Computed values

Crystal  Symmetry  System  Functional  Remark  Enthalpy relative to the I4/mmm structure [meV/atom]
MoCo2Ti  P4/mmm  under 10 GPa  r2SCAN-L  doubtful: it includes the strain energy of another functional's geometry  8.08
HgI  P6_3mc  under 0.5 GPa  r2SCAN+D3(BJ)  -  328.8
BaPd2As2  C2/m  under 3 GPa  optPBE-vdW  -  -20.31
KrF2  P4_2/mnm  under 4 GPa  rVV10  -  47.23